| compound | space group | case | theory | remark | net spin moment of the cell [μB] | largest spin moment on one atom [μB] |
|---|---|---|---|---|---|---|
| LaSe2 | C2/m | antimony substituting for selenium (next to 4 La and 1 Se), 1 in 16 | PBEsol+D3(BJ) | doubtful: the moment doesn't fit the electron count, so bands are partly filled on this k-mesh | 0.851 | 0.330 |
| half-Heusler TiPtGe | F-43m | yttrium substituting for titanium, 1 in 8 | LDA | doubtful | 0.004 | 0.001 |